Calculated properties

zinc-blende CdS (F-43m), (110) surface, 18.7 Å film; RPBE; electron affinity χ 4.44 eV; vs experimental value: CdS (P63mc): electron affinity 4.5 eV